Simulation summary

Compound  Space group  System  Functional  Result
Cd2HgMg2Se4Te  C2, monoclinic  -  PBEsol  highest phonon frequency at q = 0 for the cell used in the calculation 277.7 cm⁻¹; enthalpy of mixing ΔH_mix from the C2 end members Mg2Cd2HgTe5 and Mg2Cd2HgSe5 13.76 meV/atom
BaPbHf2O6  I4mm  -  SevenNet-l3i5 (machine-learned potential)  highest phonon frequency at q = 0 for the cell used in the calculation 780.1 cm⁻¹
ordered Al4.5In1.5S7  Pm, monoclinic  -  PET-OMat-S (machine-learned potential)  highest phonon frequency at q = 0 for the cell used in the calculation 453.7 cm⁻¹
AlInN5Sc3  Imm2, orthorhombic  -  MACE-MPA-0 (machine-learned potential)  highest phonon frequency at q = 0 for the cell used in the calculation 629.6 cm⁻¹; enthalpy of mixing ΔH_mix from the Immm end members Sc3In2N5 and Sc3Al2N5 4.925 meV/atom
InBAl2Sb3P  Amm2  -  SevenNet-0 (machine-learned potential)  highest phonon frequency at q = 0 for the cell used in the calculation 600.9 cm⁻¹; enthalpy of mixing ΔH_mix from the Pmm2 end members InBAl2Sb4 and InBAl2P4 27.80 meV/atom
LaYAl2O6  R32  -  SevenNet-0 (machine-learned potential)  highest phonon frequency at q = 0 for the cell used in the calculation 728.3 cm⁻¹
zinc-blende boron phosphide  -  -  PBE  highest phonon frequency at q = 0 for the cell used in the calculation 800.2 cm⁻¹
HfO4S4Ti3  Cmmm, orthorhombic  -  PBE  highest phonon frequency at q = 0 for the cell used in the calculation 663.7 cm⁻¹
GeHf2O6  C222  -  SevenNet-l3i5 (machine-learned potential)  highest phonon frequency at q = 0 for the cell used in the calculation 965.7 cm⁻¹
MgSe2Sn  P4/mmm, tetragonal  -  MACE-MPA-0 (machine-learned potential)  highest phonon frequency at q = 0 for the cell used in the calculation 128.7 cm⁻¹
gallium nitride  -  2D slab  vdW-DF-cx  highest phonon frequency at q = 0 for the cell used in the calculation 802.5 cm⁻¹
AlAsGaP  I2_12_12_1, orthorhombic  -  LDA  highest phonon frequency at q = 0 for the cell used in the calculation 436.1 cm⁻¹; enthalpy of mixing ΔH_mix from the P-4m2 end members GaAlP2 and GaAlAs2 2.673 meV/atom